Simulation summary

crystal, symmetry, system, method, remark, a_iso(¹¹B) [MHz], ¹¹B anisotropic hyperfine constant b (A∥ = a + 2b) [MHz]
h-BN, P63/mmc, "C on N's site next to Mg on B's site, at the measured lattice, charge +1, spin 1/2, about Cs symmetry, nucleus: B with 2 N at 1.42 to 1.45 Å and 1 C at 1.49 Å, 2.93 Å from the atom with the most spin, mean of 2 alike", HSE06, in a test radical the isotropic part was over 25% off the all-electron value, 10.7, -1.79
AlN, -, "B_Al–N_i center, charge +2, spin 1/2, about Cs symmetry, nucleus: B with 3 N at 1.45 to 1.47 Å, part of the defect, 1.45 Å from the atom with the most spin", HSE06, in a test radical the isotropic part was over 25% off the all-electron value, -21.3, 2.41